Computed values

Compound, Space group, Case, Functional, V/N [Å³/atom]
Cd2TeSe, P4mm, -, rVV10, 28.4
Nb6PtPd, P4/mmm, +0.5% biaxial strain in the (110) plane, PET-OMAD-S (machine-learned potential), 16.9